Simulation summary

According to RPBE, Si diffusion along the Σ17 (530)[001] symmetric tilt grain boundary in bcc Mo (remark: the same calculation in r2SCAN missed its lab check) has an energy barrier for migration along [001] of the pair formed by Si on a Mo site and a Mo vacancy of 1.54 eV, an energy barrier for migration along [3-50] of the pair formed by Si on a Mo site and a Mo vacancy of 1.93 eV, a migration activation energy Em of interstitial(cy) Si parallel to [001] of 1.64 eV and a migration activation energy Em of interstitial(cy) Si parallel to [3-50] of 2.25 eV.